Relaxed structures from a DFT study of the reaction CH3OH* → CH3* + OH* on Rh(111) precovered with 3.0 CH2CHCH2 per nm²

They can include metastable forms and reference structures, such as a clean host or a free molecule. Learned potentials proposed many of the starting structures, and made any amorphous part.

A slab (C9H15Rh64), relaxed in rev-vdW-DF2 with the first 32 atoms held:
88
Lattice="10.7803 0 0 -5.3901 9.336 0 0 0 25" pbc="T T F"
Rh 0 1.556 6
Rh 2.695 1.556 6
Rh 5.39 1.556 6
Rh 8.085 1.556 6
Rh -1.347 3.89 6
Rh 1.347 3.89 6
Rh 4.043 3.89 6
Rh 6.738 3.89 6
Rh -2.695 6.224 6
Rh 0 6.224 6
Rh 2.695 6.224 6
Rh 5.39 6.224 6
Rh -4.043 8.558 6
Rh -1.348 8.558 6
Rh 1.348 8.558 6
Rh 4.043 8.558 6
Rh 1.347 0.778 8.2
Rh 4.043 0.778 8.2
Rh 6.738 0.778 8.2
Rh 9.433 0.778 8.2
Rh 0 3.112 8.2
Rh 2.695 3.112 8.2
Rh 5.39 3.112 8.2
Rh 8.085 3.112 8.2
Rh -1.347 5.446 8.2
Rh 1.347 5.446 8.2
Rh 4.043 5.446 8.2
Rh 6.738 5.446 8.2
Rh -2.695 7.78 8.2
Rh 0 7.78 8.2
Rh 2.695 7.78 8.2
Rh 5.39 7.78 8.2
Rh 1.339 7.008 10.345
Rh 5.378 0.012 10.387
Rh 8.092 0.011 10.382
Rh 1.35 2.324 10.356
Rh 4.05 2.325 10.367
Rh 6.727 2.339 10.399
Rh 9.42 2.344 10.36
Rh -0.022 4.671 10.373
Rh 2.7 4.668 10.358
Rh 5.407 4.666 10.393
Rh 8.077 4.672 10.386
Rh -4.045 7.01 10.359
Rh -1.358 7.022 10.376
Rh 4.046 7.013 10.37
Rh -2.702 9.328 10.398
Rh 5.383 9.333 10.386
Rh -0.007 1.594 12.505
Rh 2.657 1.581 12.51
Rh 8.078 1.555 12.504
Rh 1.344 3.897 12.52
Rh 4.015 3.896 12.523
Rh 0.006 6.218 12.506
Rh 2.668 6.211 12.508
Rh 5.364 6.219 12.503
Rh -2.703 6.259 12.498
Rh 1.358 8.538 12.498
Rh 5.375 1.551 12.62
Rh -1.343 3.909 12.624
Rh -4.08 8.57 12.632
Rh 6.731 3.921 12.735
Rh -1.339 8.549 12.723
Rh 4.007 8.562 12.72
C 4.133 0.161 14.734
C 5.207 1.15 14.688
C 7.709 3.52 14.742
C -1.676 3.941 14.703
C 4.859 8.059 14.71
C -4.559 8.583 14.693
C 6.607 4.42 14.81
C -1.039 8.094 14.799
C 3.692 8.869 14.811
H 4.741 6.981 14.893
H 0.909 0.288 15.042
H 3.132 0.54 14.966
H 6.181 0.764 15.025
H 7.521 2.466 14.972
H -1.49 4.968 15.049
H 6.826 5.477 15.004
H -0.025 7.728 14.999
H 9.205 0.587 15.085
H -0.963 3.225 15.132
H 4.947 2.107 15.157
H 5.655 4.079 15.224
H -1.83 7.445 15.182
H -3.822 7.927 15.174
H 2.762 8.408 15.156
